| Compound | Symmetry | System | Functional | Result |
|---|---|---|---|---|
| BaNi₂As₂ | C2/m | +1.6% biaxial strain parallel to (001), zero out-of-plane strain | PBEsol | D(E) averaged from about 0.2 eV below to about 0.2 eV above E_F 0.697 states/eV per atom; total energy per atom referenced to zero strain 4.956 meV per atom; average of the two in-plane principal stresses (tension taken as positive) 2.542 GPa |
| PdNi3 | Fm-3m | - | PBEsol | D(E) averaged from about 0.2 eV below to about 0.2 eV above E_F 1.625 states/eV per atom; average Fermi velocity 2.330 10⁵ m/s; spin polarisation of the electronic states near the Fermi level -67.01 %; largest single-site spin moment (m_max) 0.691 μ_B |
| carborundum | R3m | - | rev-vdW-DF2 | D(E) averaged from about 0.2 eV below to about 0.2 eV above E_F 0.209 states/eV per atom |
| B27 titanium monosilicide | - | - | PBEsol | D(E) averaged from about 0.2 eV below to about 0.2 eV above E_F 0.284 states/eV per atom |
| CoP | Fm-3m | - | LAK | D(E) averaged from about 0.2 eV below to about 0.2 eV above E_F 0.635 states/eV per atom; average Fermi velocity 5.507 10⁵ m/s |
| CoCu3 | Cmmm | +3% uniaxial strain along [100], other dimensions held | BLYP | D(E) averaged from about 0.2 eV below to about 0.2 eV above E_F 0.686 states/eV per atom; average Fermi velocity 3.447 10⁵ m/s; spin polarisation of the electronic states near the Fermi level -52.15 %; largest single-site spin moment (m_max) 1.370 μ_B |
| In₂CuSn | P3m1 | - | PBE | D(E) averaged from about 0.2 eV below to about 0.2 eV above E_F 0.481 states/eV per atom; average Fermi velocity 8.727 10⁵ m/s |
| In₂AlAsSb₂ | F222 | - | LDA | D(E) averaged from about 0.2 eV below to about 0.2 eV above E_F 0.397 states/eV per atom |